DFT results

zinc-blende GaSb (space group F-43m), H(i) defect, q = +1, C3v | r2SCAN | bond length r(H–Sb) at the defect centre (64-site cell, one-point Brillouin-zone sampling): 1.770 Å | net integrated spin magnetization: 0 μB